| Crystal | Space group | Case | Method | Mean lateral strain ε_lat [%] |
|---|---|---|---|---|
| BaNi3 | R-3m, #166 | +1% uniaxial strain along [0001] | DFT (r2SCAN) | -0.082 |